CaSi (Cmcm), randomly placed Ca vacancies, 6.2 per 100 lattice sites, or 12% of the Ca sites / PBEsol / typical Ca–Ca NN distance: 3.54 angstrom / typical distance d(Ca–Si) to the closest Si atom: 3.02 angstrom / typical Si–Si NN distance: 2.40 angstrom
gas-phase dissociation Nb(NtBu)Cl⁺ → NbCl⁺ + NtBu / ωB97M-V//ωB97X-D3(BJ) (remark: not checked against measurements) / ΔE_diss(0 K): 5.65 eV
Si(111), with one H on each top Si atom, etch step (*Si)GeHCl2 + HCl(g) → *SiH + GeHCl3(g) (HCl breaking the last Ge-Si back bond), 1.15 nm² cell / HSE06-D3(BJ)//r²SCAN+rVV10 with a ωB97M-V cluster correction (remark: not checked against measurements) / pre-reaction adsorption energy (negative = favorable): -0.24 eV / E_rxn (non-interacting products minus non-interacting reactants): 0.07 eV / energy of reaction from infinitely separated reactants to surface-bound products prior to desorption: -0.28 eV / desorption energy of the gas-phase product: 0.35 eV
TiN(100) (clean surface), reaction [C4H7O]* + Ru(EtCp)(dmpd) → dmpd* + [C4H7O]Ru(EtCp)* (Ru(EtCp)(dmpd) = (2,4-dimethylpentadienyl)(ethylcyclopentadienyl)ruthenium) at a full inhibitor layer of butanal (bound by butanal → C4H7O* + ½ H2; 5.6 per nm²), 1.78 nm² periodic slab, gas held at 10 Pa / transition-state theory on r²SCAN+rVV10 (remark: not checked against measurements; from a constrained structure, not a true saddle; the final products' energy is unknown; with estimated vibrations) / common logarithm of the net per-site reaction rate in s⁻¹ at 150 °C, competition from other reactions ignored: -68.7 / common logarithm of the net per-site reaction rate in s⁻¹ at 250 °C, competition from other reactions ignored: -55.9 / common logarithm of the net per-site reaction rate in s⁻¹ at 350 °C, competition from other reactions ignored: -47.1
SiO2 on Si(001) under 1.5% biaxial tension, Si atom (bonded to 1 H at 1.60 Å and 3 Si at 2.33 to 2.35 Å; bonded to the added H; 7.3 Å into the Si from the interface) at interstitial H (charge +1; 8.2 Å into the Si from the interface) in a stack / HSE06 (remark: one small model of the interface) / IAO-derived net atomic charge q(Si) in the ground state: 0.23 e
a-HfO2 slab with 6.7 surface OH per nm², reaction C6H11O* + H2O → C6H12O + OH* at a full inhibitor layer of 3-hexyne (bound by hexyne + H* → C6H11*; 2.5 per nm²), 1.19 nm² periodic slab, gas held at 10 Pa / transition-state theory on ωB97M-V//r²SCAN+rVV10 (remark: r2SCAN+rVV10 missed its lab check on layers' densities and losses; one patch of a glass that a learned potential made) / common logarithm of the net per-site reaction rate in s⁻¹ at 150 °C, competition from other reactions ignored: -0.3 / common logarithm of the net per-site reaction rate in s⁻¹ at 250 °C, competition from other reactions ignored: 0.9 / common logarithm of the net per-site reaction rate in s⁻¹ at 350 °C, competition from other reactions ignored: 1.2 / common logarithm of the net per-site reaction rate in s⁻¹ at 450 °C, competition from other reactions ignored: 1.2
AlMe3 adsorbed on bare β-Si3N4(10-10), coverage 0.76 per nm², reacted: split into AlCH3 (on N) and 2 × CH3 (on Si), 2 Al-C bonds opened / HSE06-D3//r²SCAN+rVV10 (remark: not checked against measurements; counts from the monomer, though the vapour can be largely dimers) / reaction energy for chemisorption from the gas, with reaction at the surface (negative = exothermic): -8.54 eV
Cr(CO)6 adsorbed at the bare (100) face of cubic TaN, distorted, associative (non-dissociative) adsorption at 0.65 nm⁻² / r²SCAN+rVV10 (remark: this method missed its lab check; the thin slab distorts; the surface is metastable, as it has a lower form; at best metastable, as a reacted form is lower in r2SCAN+rVV10) / adsorption energy, defined as E(adsorbate/surface) − E(surface) − E(free adsorbate): -2.91 eV
clean CoSi2(111) surface with Si–Co–Si trilayer termination, C atom (bonded to 3 H and C) of intact adsorbed BuSH, areal coverage of 0.91 per square nanometer / r²SCAN ΔSCF on r²SCAN+rVV10 geometries (remark: not checked against measurements) / initial-state part of the C 1s shift (relative to C bonded to 3 H and C in gaseous BuSH, after adding the adsorbate-free surface's work function): 0.75 eV
a-Al2O3/a-In3GaZn2O8 interface with a nearby oxygen vacancy, site in the amorphous In3GaZn2O8 film, 0.6 Å off interface 2, bonds to 1 aluminum, 1 gallium and 1 indium / r²SCAN (remark: one site in one model; one charge is only metastable; the glass itself may hold the carrier; the same calculation in HSE06 missed its lab check) / defect level (+1/0) above E_V of a-In3GaZn2O8: 1.42 eV
isolated system of one neutral sodium atom and one neutral cesium atom, lowest-energy state found, with respect to the isolated atoms / scalar-relativistic r²SCAN (remark: not checked against measurements) / V(r = 2 Å): 4.415 eV / V(r = 2.2 Å): 2.446 eV / V(r = 2.4 Å): 1.359 eV / V(r = 2.6 Å): 0.707 eV / V(r = 2.8 Å): 0.282 eV / V(r = 3 Å): -0.010 eV
Hf0.75Zr0.25O2:Ga (6.25 cat%) in the monoclinic P21/c phase with compensating V_O on 1.56% of sites, no applied stress, one SQS realization with cell contents Hf23Zr7Ga2O63 / LDA (remark: not checked against measurements) / shortest pseudocubic lattice parameter: 5.058 angstrom / b_pc (a_pc ≤ b_pc ≤ c_pc): 5.119 angstrom / longest cell edge in the pseudocubic setting: 5.228 angstrom
the gas-phase ion-pair formation e⁻ + AlH2(PH3) → AlH(PH3)⁺ + H⁻ + e⁻ / B2GP-PLYP-D3(BJ)//ωB97X-D3(BJ) (remark: not checked against measurements) / minimum energy thermochemically required for the reaction at 0 K: 8.67 eV
reaction of the HF2⁻ anion with Si(NH2)3–NHBH2 (model compound for SiBN) that cleaves the Si–N linkage in water, with 3 extra explicit water molecules and 1 M etchant, via an associative route / LC-ωPBE-D3(BJ)/SMD//B3LYP-D4 (remark: this method missed its lab check) / ΔG(separated reactants → product complex) at 25 °C: -44.7 kJ/mol
(101) surface of α-cristobalite SiO2 with 4.9 Q³ silanols/nm², band of the O-H stretch of weakly hydrogen-bonded OH bonded to Si (one mode per cell) at the reacting site before the step O-H* + Si(nPr)Cl3 → O-Si(nPr)Cl2* + HCl, cell covering 1.6 square nanometres / r²SCAN+rVV10 (remark: such values missed their lab check in r2SCAN+rVV10; rough for a hydrogen-bonded group) / anharmonic wavenumber estimated from a Morse potential: 3500 cm-1
polar orthorhombic (Pca21) HfO2 with Y on 3.12% of the cation sites and F on 1.56% of the anion sites, stress-free, one quasi-random Hf31YO63F cell, uniform polarization reversal with the polar and spacer layers swapping roles / LDA (remark: the same calculation in r2SCAN+rVV10 missed its lab check; another path to the same state is lower; real films switch at far lower fields) / ideal coercive field from the steepest point of the switching energy profile, forward: 22.2 MV/cm / intrinsic coercive field for backward switching, from the steepest slope of the energy path: 20.1 MV/cm
an isolated pair of neutral B and Fe atoms, lowest electronic state found, relative to the separate atoms / scalar-relativistic CCSD(T) (remark: not checked against measurements) / V(r = 0.35 Å): 757.4 eV / V(r = 0.4 Å): 540.4 eV / V(r = 0.45 Å): 396.4 eV / V(r = 0.5 Å): 293.6 eV / V(r = 0.6 Å): 160.1 eV / V(r = 0.7 Å): 87.81 eV
Mo3Si (Pm-3n), free-standing 0.67 nm thick (100) film, 5 atomic layers, both faces Mo/Si-terminated, 300 K, current along the more conductive in-plane <100> axis / RPBE on rescaled r²SCAN geometries (remark: not checked against measurements) / ballistic electrical conductance per unit transverse length: 7.94 G₀/nm / ballistic Landauer conductance per cross-sectional area G/A: 0.908 ×10¹⁵ S/m² / ratio of ballistic conductance per cross-sectional area to that of the bulk: 1.13 / electrical conductivity normalized to the bulk value for the same constant relaxation time: 0.944
interstitial H near the interface of amorphous HfO2 on amorphous Al2O3, 4.5 Å into the amorphous HfO2 from interface 2, bonded to 1 O at charge +1, bonded to 2 Hf at charge -1 / r²SCAN (remark: one site in one model; shallow levels aren't counted) / equilibrium charge state for E_F = E_VBM of a-HfO2: 1 e / equilibrium charge state at E_F = E_C in a-HfO2: -1 e
H2O2-induced oxidation in water of the In–P linkage in an In(OH)2(H2O)–PH2 cluster representing InP, explicit solvation by 3 extra waters, 1 molar etchant, oxidation in more than one elementary step / PBE0-D3(BJ)/SMD//B3LYP-D4 (remark: this method missed its lab check; includes the metal's uptake of water; the metal may hold too few waters) / G_rel (TS4, In-O formation, 25 °C, zero at separated reactants): -308.6 kJ/mol / Gibbs energy of the fourth intermediate relative to the separated reactants (with the bond whole and a new group other than water on the metal after the oxidant has split, 25 °C): -330.1 kJ/mol / G_rel of the fifth TS (2 H transfers) at 25 °C, referenced to the free reactants: -295.9 kJ/mol / Gibbs energy of the fifth intermediate relative to the separated reactants (with the bond whole and a new group other than water on the metal after the oxidant has split, 25 °C): -299.9 kJ/mol / Gibbs energy of the sixth activated complex (In-P cleavage) minus the summed Gibbs energies of the isolated reactants at 25 °C: -270.1 kJ/mol / ΔG(separated reactants → product complex) at 25 °C: -355.7 kJ/mol
solid Zn4(C6H10NO2)4(Me)4 (C6H10NO2 has SMILES O=C([O-])N1CCCCC1), molecular solid crystallizing in P42/n, primitive cell containing 2 formula units / rev-vdW-DF2 / crystal density: 1.554 g/cm³ / lattice constant a: 14.374 Å / lattice constant c: 8.628 Å
elementary step cyclo[C(CHCH2)CHCHCHCH]_ads → cyclo[C(CHCH)CHCHCHCH]_ads + H_ads at the Al-terminated RuAl(100) surface / harmonic transition-state theory on rev-vdW-DF2 (remark: this method missed its lab check on barriers) / 200 °C forward rate constant, log10(k/s⁻¹): 0.7 / 300 °C forward rate constant, log10(k/s⁻¹): 2.9 / 400 °C forward rate constant, log10(k/s⁻¹): 4.5 / log10 k_b (s⁻¹ per site, unit coverages) at 300 °C: 7.5
CO adsorbed on Ni/Si-terminated NiSi(111), 1.16 nm² of surface per periodic cell / rev-vdW-DF2 (remark: the surface itself rearranges; at best metastable in rev-vdW-DF2; a forced packing, past saturation) / Φ at 12.1 adsorbates per nm²: 5.74 eV / layer-averaged Bader charge of the adsorbates at a surface density of 12.1 nm⁻²: -0.60 e
B/Gd co-substituted wurtzite AlN with cation-site fractions of 8.33% B and 8.33% Gd, no applied stress, one SQS realization with cell contents Al40B4Gd4N48 / r²SCAN+rVV10 / mean Bader net atomic charge on aluminum: 2.49 e / mean Bader net atomic charge on boron: 2.20 e / mean Bader net atomic charge on gadolinium: 1.85 e / mean Bader net atomic charge on nitrogen: -2.42 e